Calculated properties

Sr8Rh5 in Pm-3m was studied in r2SCAN, where its volume equals 29.3 Å³/atom.